- Ag<sub>2</sub>ScF<sub>5</sub> (space group Immm, no. 71), at 1.5 GPa: DFT-r2SCAN mean atomic volume 14.1 A^3/atom
- Ge<sub>3</sub>Si<sub>2</sub>C (space group I-4m2, no. 119): DFT-r2SCAN formation enthalpy 0.38 eV per atom
- Sr<sub>2</sub>NiCuSb<sub>2</sub> (space group P-6m2, no. 187): GAM mean density of states in a window of roughly ±0.2 eV centred on E<sub>F</sub> 0.659 states/eV per atom
- BaMgAsH (space group P3m1, no. 156): PET-OMat-S (machine-learned potential) B<sub>0</sub> 36 GPa
- NbWRuC3 (space group Cm): DFT-r2SCAN mean atomic volume 10.5 A^3/atom
- YPt<sub>3</sub>Ge (space group P4mm, no. 99): DFT-HSE06 mean atomic volume 18.6 A^3/atom
- Cr<sub>2</sub>AlB (space group P6<sub>3</sub>/mmc, no. 194), -0.8% strain applied along the [11-20] axis: DFT-r2SCAN mean density of states in a window of roughly ±0.2 eV centred on E<sub>F</sub> 0.804 states/eV per atom, strain energy 0.634 meV atom⁻¹, uniaxial tensile stress (negative in compression) -2.055 GPa
- Ga3TeSe2 (space group Cm), -1% biaxial strain in the (001) plane: HSE06+D3(BJ) theoretical E<sub>gap</sub> 1.28 eV
- NaAg<sub>2</sub>ScCl<sub>6</sub> (space group R-3, no. 148), -2% strain applied along the [1-100] axis: DFT-PBEsol (remark: without LO-TO splitting) highest-frequency Γ mode without LO–TO splitting 283 cm^-1
- In<sub>4</sub>N<sub>3</sub>Sb (space group Pmm2, no. 25): PET-MAD-S 1.6 (machine-learned potential) mean atomic volume 19.0 A^3/atom
- AgInAu<sub>2</sub>Sn<sub>2</sub> (space group R3m, no. 160): HSEsol theoretical E<sub>gap</sub> 0.00 eV
- MoTa<sub>2</sub>W<sub>3</sub> (space group Amm2, no. 38): EAM (force field) lowest zone-center optical phonon frequency (negative if imaginary) 93.95 cm^-1